DFT results

LAK predicts that HfTi₃C₃N in R3m has a density of states N(E) averaged over approximately E_F ± 0.2 eV of 0.155 states/eV per atom.
GGA-PBE predicts that intermetallic PdNi₆Al in P4/mmm has a density of states N(E) averaged over approximately E_F ± 0.2 eV of 1.257 states/eV per atom, a DOS spin polarization near E_F of -57.04 % and a highest spin magnetic moment among all atomic sites of 0.465 μB.
r²SCAN gives Pd₂SbHg in Fm-3m a density of states N(E) averaged over approximately E_F ± 0.2 eV of 0.370 states/eV per atom.
WC gives aluminum indium gold antimonide (AlInAu₂Sb₄) in P222 (constrained to the AlInGa₂Sb₄ lattice) a density of states N(E) averaged over approximately E_F ± 0.2 eV of 0.517 states/eV per atom.